Calculated properties

| Compound | Symmetry | Functional | Result |
|---|---|---|---|
| ZrNiPdAl5 | No. 107 | r2SCAN | unscreened plasma energy of free electrons 3.90 eV; least unscreened plasma energy over polarisations 2.58 eV; lowest plasmon 17.12 eV; sunlight absorbed by an opaque piece 45 %; daylight through a 10 nm film 22 %; width of hyperbolic range 0.00 eV |
| Nb9Ni4Ge | I4/mcm | r2SCAN | unscreened plasma energy of free electrons 2.14 eV; least unscreened plasma energy over polarisations 1.64 eV; plasmonic quality −ε1/ε2 at 633 nm 0.19; sunlight absorbed by an opaque piece 34 %; daylight through a 10 nm film 15 %; mean interband ε2 from 800 to 2500 nm 74 |
| BaMg2Tl2 | I4/mmm | r2SCAN | unscreened plasma energy of free electrons 4.41 eV; least unscreened plasma energy over polarisations 4.27 eV; lowest plasmon 9.87 eV; plasmonic quality −ε1/ε2 at 633 nm 0.49; sunlight absorbed by an opaque piece 42 %; daylight through a 10 nm film 31 % |
| TiW3 | No. 123 | r2SCAN | unscreened plasma energy of free electrons 7.16 eV; lowest plasmon 15.25 eV; plasmonic quality −ε1/ε2 at 633 nm 0.06; sunlight absorbed by an opaque piece 36 %; daylight through a 10 nm film 19 %; width of hyperbolic range 0.00 eV |
| AgZn2In2 | No. 15 | r2SCAN | unscreened plasma energy of free electrons 7.24 eV; least unscreened plasma energy over polarisations 6.33 eV; lowest plasmon 10.54 eV; plasmonic quality −ε1/ε2 at 633 nm 1.2; sunlight absorbed by an opaque piece 18 %; daylight through a 10 nm film 16 % |
| Sc4Pd3Ag | No. 123 | r2SCAN | unscreened plasma energy of free electrons 5.61 eV; least unscreened plasma energy over polarisations 4.26 eV; plasmonic quality −ε1/ε2 at 633 nm 0.83; sunlight absorbed by an opaque piece 38 %; daylight through a 10 nm film 59 %; mean interband ε2 from 800 to 2500 nm 17 |
| C14 GdRu2 | - | r2SCAN | unscreened plasma energy of free electrons 4.03 eV; least unscreened plasma energy over polarisations 3.74 eV; lowest plasmon 10.45 eV; plasmonic quality −ε1/ε2 at 633 nm 0.10; sunlight absorbed by an opaque piece 35 %; daylight through a 10 nm film 14 % |
| MoRh7 | No. 225 | r2SCAN | unscreened plasma energy of free electrons 6.84 eV; lowest plasmon 9.38 eV; plasmonic quality −ε1/ε2 at 633 nm 0.75; sunlight absorbed by an opaque piece 20 %; daylight through a 10 nm film 8 %; mean interband ε2 from 800 to 2500 nm 105 |
| Ca2Sc3S6 | No. 12 | r2SCAN | unscreened plasma energy of free electrons 2.67 eV; least unscreened plasma energy over polarisations 2.35 eV; lowest plasmon 1.15 eV; width of clear window above plasmon 1.89 eV; sunlight absorbed by an opaque piece 75 %; daylight through a 10 nm film 90 % |
| Sn3AsP2 | I4/mmm | r2SCAN | unscreened plasma energy of free electrons 8.64 eV; least unscreened plasma energy over polarisations 8.43 eV; lowest plasmon 16.28 eV; sunlight absorbed by an opaque piece 28 %; daylight through a 10 nm film 8 %; width of hyperbolic range 0.00 eV |
| BaRh3Si2 | No. 74 | r2SCAN | unscreened plasma energy of free electrons 3.87 eV; least unscreened plasma energy over polarisations 2.44 eV; lowest plasmon 12.68 eV; sunlight absorbed by an opaque piece 48 %; daylight through a 10 nm film 27 %; width of hyperbolic range 0.00 eV |
| SrAu4Ga8Si | No. 99 | r2SCAN | unscreened plasma energy of free electrons 5.10 eV; least unscreened plasma energy over polarisations 3.02 eV; lowest plasmon 13.98 eV; plasmonic quality −ε1/ε2 at 633 nm 0.20; sunlight absorbed by an opaque piece 32 %; daylight through a 10 nm film 18 % |
| Ca5Mg | No. 123 | r2SCAN | unscreened plasma energy of free electrons 4.03 eV; least unscreened plasma energy over polarisations 3.95 eV; lowest plasmon 4.19 eV; width of clear window above plasmon 0.00 eV; plasmonic quality −ε1/ε2 at 633 nm 2.1; sunlight absorbed by an opaque piece 24 % |
| Pd2Ga | No. 62 | r2SCAN | unscreened plasma energy of free electrons 4.85 eV; least unscreened plasma energy over polarisations 3.55 eV; plasmonic quality −ε1/ε2 at 633 nm 0.44; sunlight absorbed by an opaque piece 37 %; daylight through a 10 nm film 27 %; width of hyperbolic range 0.00 eV |
| Ca6Zn5Si | No. 65 | r2SCAN | unscreened plasma energy of free electrons 4.24 eV; least unscreened plasma energy over polarisations 3.75 eV; lowest plasmon 11.92 eV; plasmonic quality −ε1/ε2 at 633 nm 0.61; sunlight absorbed by an opaque piece 33 %; daylight through a 10 nm film 38 % |
| Sc4RhZn2Al | R-3m | r2SCAN | unscreened plasma energy of free electrons 3.37 eV; least unscreened plasma energy over polarisations 3.20 eV; lowest plasmon 13.46 eV; plasmonic quality −ε1/ε2 at 633 nm 0.08; sunlight absorbed by an opaque piece 45 %; daylight through a 10 nm film 30 % |
| Ce2PaO6 | No. 71 | r2SCAN | unscreened plasma energy of free electrons 0.90 eV; least unscreened plasma energy over polarisations 0.26 eV; lowest plasmon 14.74 eV; interband onset 0.52 eV; sunlight absorbed by an opaque piece 83 %; daylight through a 10 nm film 93 % |
| Ta8VGa2 | No. 12 | r2SCAN | unscreened plasma energy of free electrons 2.80 eV; least unscreened plasma energy over polarisations 2.60 eV; lowest plasmon 20.86 eV; sunlight absorbed by an opaque piece 40 %; daylight through a 10 nm film 19 %; width of hyperbolic range 0.00 eV |
| Mg2In9Sn | No. 123 | r2SCAN | unscreened plasma energy of free electrons 7.29 eV; least unscreened plasma energy over polarisations 6.91 eV; lowest plasmon 11.41 eV; plasmonic quality −ε1/ε2 at 633 nm 2.7; sunlight absorbed by an opaque piece 10 %; daylight through a 10 nm film 14 % |
| Mg6Ga12Sn | No. 148 | r2SCAN | unscreened plasma energy of free electrons 5.02 eV; least unscreened plasma energy over polarisations 4.84 eV; lowest plasmon 13.34 eV; plasmonic quality −ε1/ε2 at 633 nm 0.97; sunlight absorbed by an opaque piece 20 %; daylight through a 10 nm film 12 % |
| Ba2Ag4Bi3Sb | No. 115 | r²SCAN+rVV10 | unscreened plasma energy of free electrons 3.96 eV; least unscreened plasma energy over polarisations 1.88 eV; lowest plasmon 10.77 eV; sunlight absorbed by an opaque piece 50 %; daylight through a 10 nm film 29 %; width of hyperbolic range 0.36 eV |
| Pd7InSe2 | No. 139 | r2SCAN | unscreened plasma energy of free electrons 3.38 eV; least unscreened plasma energy over polarisations 3.30 eV; plasmonic quality −ε1/ε2 at 633 nm 0.42; sunlight absorbed by an opaque piece 39 %; daylight through a 10 nm film 28 %; width of hyperbolic range 0.00 eV |
| Ca3Pt4Al4 | I-43m | r2SCAN | unscreened plasma energy of free electrons 3.74 eV; lowest plasmon 11.94 eV; plasmonic quality −ε1/ε2 at 633 nm 0.56; sunlight absorbed by an opaque piece 35 %; daylight through a 10 nm film 32 %; mean interband ε2 from 800 to 2500 nm 42 |
| Sc3Ni2Al7 | No. 166 | r2SCAN | unscreened plasma energy of free electrons 4.11 eV; least unscreened plasma energy over polarisations 2.96 eV; lowest plasmon 15.66 eV; sunlight absorbed by an opaque piece 43 %; daylight through a 10 nm film 21 %; width of hyperbolic range 0.00 eV |
| CaZnIn3 | No. 107 | r2SCAN | unscreened plasma energy of free electrons 4.91 eV; least unscreened plasma energy over polarisations 2.77 eV; lowest plasmon 11.43 eV; plasmonic quality −ε1/ε2 at 633 nm 0.09; sunlight absorbed by an opaque piece 36 %; daylight through a 10 nm film 13 % |
| La6CoPdPt2 | No. 146 | r2SCAN | unscreened plasma energy of free electrons 2.09 eV; least unscreened plasma energy over polarisations 1.90 eV; lowest plasmon 10.96 eV; plasmonic quality −ε1/ε2 at 633 nm 0.20; sunlight absorbed by an opaque piece 43 %; daylight through a 10 nm film 29 % |
| Fe2Rh3 | No. 139 | r2SCAN | unscreened plasma energy of free electrons 5.12 eV; least unscreened plasma energy over polarisations 4.53 eV; lowest plasmon 8.64 eV; plasmonic quality −ε1/ε2 at 633 nm 0.10; sunlight absorbed by an opaque piece 38 %; daylight through a 10 nm film 16 % |
| Fe2RhPd3 | No. 65 | r2SCAN | unscreened plasma energy of free electrons 5.27 eV; least unscreened plasma energy over polarisations 5.03 eV; plasmonic quality −ε1/ε2 at 633 nm 0.31; sunlight absorbed by an opaque piece 33 %; daylight through a 10 nm film 15 %; width of hyperbolic range 0.00 eV |
| Y2ZrPd3Al3 | Amm2 | r2SCAN | unscreened plasma energy of free electrons 3.69 eV; least unscreened plasma energy over polarisations 2.60 eV; lowest plasmon 14.98 eV; sunlight absorbed by an opaque piece 43 %; daylight through a 10 nm film 22 %; width of hyperbolic range 0.00 eV |
| Ag5Au4Al2 | No. 10 | r2SCAN | unscreened plasma energy of free electrons 5.81 eV; least unscreened plasma energy over polarisations 5.33 eV; plasmonic quality −ε1/ε2 at 633 nm 0.88; sunlight absorbed by an opaque piece 27 %; daylight through a 10 nm film 26 %; width of hyperbolic range 0.00 eV |
| SrAu5In | I-4m2 | r2SCAN | unscreened plasma energy of free electrons 4.62 eV; least unscreened plasma energy over polarisations 4.38 eV; plasmonic quality −ε1/ε2 at 633 nm 0.46; sunlight absorbed by an opaque piece 33 %; daylight through a 10 nm film 26 %; width of hyperbolic range 0.00 eV |
| ordered Mg1.5Zn2.5Ga | No. 15 | r2SCAN | unscreened plasma energy of free electrons 5.51 eV; least unscreened plasma energy over polarisations 4.82 eV; lowest plasmon 12.40 eV; plasmonic quality −ε1/ε2 at 633 nm 1.3; sunlight absorbed by an opaque piece 18 %; daylight through a 10 nm film 12 % |